DFT results

[r2SCAN+rVV10] Rb2AgVTe4 (space group Fddd, #70): electrons per atom (filled shells, Rb 4p) = 6.0, band centre from the valence band top (filled shells, Rb 4p) = -11.18 eV, electrons per atom (filled shells, Ag 4d) = 9.8, band centre from the valence band top (filled shells, Ag 4d) = -4.26 eV, electrons per atom (filled shells, V 3d) = 3.9, band centre from the valence band top (filled shells, V 3d) = -1.89 eV
[r2SCAN+U] CoCmO3 (space group R-3c, #167): net moment = 0.00 μB per formula unit
[r2SCAN] WMoCr (space group I4mm, #107): nearest neighbours (Mo–Cr) = 2.64 Å, nearest neighbours (W–Cr) = 2.64 Å
[r2SCAN+rVV10] C16H12F3NO3 (space group P-1): hole mass (at 4° from a) = 6.7 m_e, hole mass (at 6° from b) = 31 m_e
[r2SCAN] Hf5MnRu4 (space group P4/mmm, #123): states at Fermi level with spin-orbit coupling = 0.32 per eV per atom, cohesive energy with spin-orbit coupling = 6.48 eV/atom
[r2SCAN] Pd2InBi (space group Pbcm, #57): interband ε2 (0.5 eV) = 145, interband ε2 (0.75 eV) = 80, interband ε2 (1 eV) = 47, interband ε2 (1.25 eV) = 27, interband ε2 (1.5 eV) = 20, interband ε2 (2 eV) = 13
[r2SCAN] CaAlGe2 (space group P-3m1): permittivity at 633 nm (ε1) = 21, permittivity at 633 nm (ε2) = 11
[r2SCAN+rVV10] BaAu2P (space group I-4m2): states at Fermi level with spin-orbit coupling = 0.43 per eV per atom